First-principles data

Within DFT (r2SCAN), TlAgCd2Se2S2 (Fmm2) is found to have a density of 5.80 g/cm3, an E_compound − E_competing phases of 28 meV per atom and a cohesive energy E_c of 2.75 eV atom⁻¹. Within DFT (r2SCAN), Ti2RuBi (P4/nmm) is found to have a density of 7.57 g/cm3, an E_compound − E_competing phases of 256 meV per atom, a cohesive energy E_c of 4.77 eV atom⁻¹ and a DOS(E_F) of 0.51 per eV per atom. Ca2GeO4 (#61) was studied in DFT (r2SCAN), where its density equals 4.41 g/cm3, its E_compound − E_competing phases equals 95 meV per atom and its cohesive energy E_c equals 5.48 eV atom⁻¹. Measurements on Ca2GeO4 (α) find a density of 3.62 g/cm³. Within DFT (r2SCAN), Lu2Os2O7 (Fd-3m) is found to have a density of 10.89 g/cm3 and a cohesive energy E_c of 6.40 eV atom⁻¹. Within DFT (r2SCAN), BaSi2O5 (#62) is found to have a density of 3.76 g/cm3, an E_compound − E_competing phases of -8 meV per atom and a cohesive energy E_c of 6.37 eV atom⁻¹. Experiment gives it a density of 3.7 g/cm³ (orthorhombic, 298 K). Within r2SCAN+rVV10, NbBi12O20 (#197) is found to have a density of 9.07 g/cm3, an E_compound − E_competing phases of 33 meV per atom, a cohesive energy E_c of 4.34 eV atom⁻¹ and a DOS(E_F) of 0.14 per eV per atom. SnLa2CaO6 (#14) was studied in r2SCAN+rVV10, where its density equals 6.23 g/cm3, its E_compound − E_competing phases equals -11 meV per atom and its cohesive energy E_c equals 6.29 eV atom⁻¹. Within DFT (r2SCAN), Au2Ti3C2 (#166) is found to have a density of 9.91 g/cm3, an E_compound − E_competing phases of -2 meV per atom, a cohesive energy E_c of 5.93 eV atom⁻¹ and a DOS(E_F) of 0.51 per eV per atom. Bi4Sr9Ba3I12 (#223) was studied in r2SCAN+rVV10, where its density equals 4.77 g/cm3 and its cohesive energy E_c equals 3.56 eV atom⁻¹. Within DFT (r2SCAN), α-Li2IrO3 (C2/m) is found to have a density of 7.87 g/cm3, an E_compound − E_competing phases of -4 meV per atom and a cohesive energy E_c of 4.69 eV atom⁻¹. Lu5Cu4Zr10N20 (C2/m) was studied in DFT (r2SCAN), where its density equals 7.29 g/cm3, its E_compound − E_competing phases equals 66 meV per atom, its cohesive energy E_c equals 6.41 eV atom⁻¹ and its DOS(E_F) equals 0.28 per eV per atom. CuReO4 (Pnma) was studied in DFT (r2SCAN), where its density equals 6.25 g/cm3, its E_compound − E_competing phases equals 9 meV per atom and its cohesive energy E_c equals 5.23 eV atom⁻¹. In the lab, CuReO4 (phase not stated) shows a density of 5.7 g/cm³. Within DFT (r2SCAN), CePt8 (R-3m) is found to have a density of 17.15 g/cm3, an E_compound − E_competing phases of 111 meV per atom, a cohesive energy E_c of 5.91 eV atom⁻¹ and a DOS(E_F) of 1.12 per eV per atom. Within r2SCAN+rVV10, Ca3Al2As4 (Pnnm) is found to have a density of 3.68 g/cm3, an E_compound − E_competing phases of -28 meV per atom and a cohesive energy E_c of 4.08 eV atom⁻¹. As measured, Ca3Al2As4 (C2/c) has a density of 3.71 g/cm³ (X-ray density, X-ray diffraction). W5As (#129) was studied in DFT (r2SCAN), where its density equals 16.47 g/cm3, its E_compound − E_competing phases equals 79 meV per atom, its cohesive energy E_c equals 7.08 eV atom⁻¹ and its DOS(E_F) equals 0.41 per eV per atom. Within r2SCAN+rVV10, NiCaBN (#129) is found to have a density of 4.44 g/cm3, an E_compound − E_competing phases of -68 meV per atom, a cohesive energy E_c of 5.57 eV atom⁻¹ and a DOS(E_F) of 0.12 per eV per atom. Measurements on NiCaBN (P4/nmm) find a density of 4.309 g/cm³ (tetragonal, from X-ray cell).